Compound & Case & Theory & Remark & Direction-independent on-site spring constant k of chlorine [eV/Å²] \\
\hline
beta-silicon carbide & Cl replacing C (Cl_C), net charge +3 e & HSE06 & from a small supercell, whose images affect the defect strongly & 11.3 \\